- MgO (magnesium oxide), Sc atom occupying a Mg lattice site adjacent to a Sc atom occupying a Mg lattice site, charge 0, spin 1, about D2h symmetry, nucleus: Mg with 6 O at 2.08 to 2.15 Å, 2.95 Å from the atom with the most spin, mean of 4 alike: PBEsol on HSE06 geometries magnesium-25 quadrupole coupling constant eQV_zz/h -1.03 MHz, N↑ − N↓ in the atom's Voronoi cell 0.022 electrons